DFT results

the gas-phase dissociative electron attachment e⁻ + TaCl5 → TaCl4⁻ + Cl by ωB97M-V//ωB97X-D3(BJ) (remark: not checked against measurements; a ground state's spin is unsure) -> thermochemical threshold E$_{th}$(0 K) 1.59 eV
the reaction Ru(PhEt)(chd)(g) → Ru(s) + 19/2 C(s) + 9/2 CH4(g), PhEt: ethylbenzene, chd: 1,3-cyclohexadiene by rev-vdW-DF2 (remark: this method missed its lab check, putting depositions too far uphill) -> electronic reaction energy ΔE$_r$ -5.49 eV, thermodynamic driving force as ΔG of reaction at 200 °C, each gas at 1 bar -7.85 eV, thermodynamic driving force as ΔG of reaction at 300 °C, each gas at 1 bar -8.28 eV, thermodynamic driving force as ΔG of reaction at 400 °C, each gas at 1 bar -8.70 eV
cubic OsAl (space group Pm$\bar{3}$m, cubic), r2SCAN-relaxed structure by hybrid DFT (HSE06) -> ⟨v$_F$⟩ 9.37 ×10⁵ m/s
gaseous Ir(C4H6), name: (butadiene)iridium by ωB97X-D3(BJ) -> shortest centre–ligand Ir–C bond distance 2.024 Å, maximum Ir–C distance (central atom to ligand) 2.210 Å
gas-phase dissociative ionization e⁻ + Si(SiMe3)Cl3 → SiCl3⁺ + SiMe3 + 2 e⁻ by PBE0-D3(BJ)//ωB97X-D3(BJ) (remark: not checked against measurements) -> thermochemical threshold E$_{th}$(0 K) 11.42 eV
cyclo-C(CH)CHCHCHCH adsorbed on Rh(211) by optB88-vdW//rev-vdW-DF2 (remark: the same calculation in rev-vdW-DF2 missed its lab check) -> E$_{form}$ using CH$_4$ gas and H$_2$ gas as references 5.16 eV
amorphous InGaZnO4 (cooled at 270 K/ps), In atom (bonded to 5 O and 1 H; to 6 O without the defect; 1.97 Å from the defect) at an O vacancy holding one H (charge +1; as H on metal; the missing O was bonded to 2 In and 2 Ga; nearest metals Ga at 1.8 Å, In at 2.1 Å, Ga at 2.3 Å, In at 2.5 Å and In at 3.6 Å) by HSE06 on r²SCAN geometries (remark: such values missed their lab check, which had only other elements; a learned potential made the glass) -> ¹¹⁵In nuclear quadrupole coupling constant (C_Q) 112 MHz
rutile TiO2 with 3 Ce for Ti in 8 formula units, one quasi-random cell, stress-free, space group C2 by DFT (PBEsol) (remark: not checked against measurements) -> frequency of the lowest optical mode at Γ in the 24-atom cell without LO-TO splitting 34 cm-1, maximum optical phonon frequency at Γ (24-atom cell, LO–TO splitting neglected) 780 cm-1